DFT results

Compound; Method; Remark; Reaction energy (each species adsorbed separately) [eV]
elementary step CH₃CH* → CH₂CH* + H* at the Al/Sc-terminated (111) surface of Al₃Sc; RPBE//rev-vdW-DF2; not checked against measurements; 0.71